DFT results

Compound	Case	Functional	Remark	Calculated mean energy of the majority-spin In s level in the gap (above the valence band edge) [eV]	Calculated bottom of the majority-spin In s level in the gap (above the valence band edge) [eV]	Calculated top of the majority-spin In s level in the gap (above the valence band edge) [eV]	Filling of the majority-spin In s level in the gap [%]	Share on In of the majority-spin In s level in the gap [%]
In-substituted ZnTe (F-43m, Zn-site dopant fraction 6.25%, dopant concentration 1.1×10²¹ cm⁻³)	periodic array of neutral dopants, at the undoped r2SCAN+rVV10 lattice, no spin-orbit coupling	r2SCAN	not checked against measurements; its carriers are neither clearly free nor bound	1.75	1.51	1.84	95	35